DFT results

Formula & Space group & Method & Remark & Highest zone-center phonon frequency [cm⁻¹] \\
\hline
K4Sn4As2BiSb & I4mm & PBEsol & without LO-TO splitting & 144 \\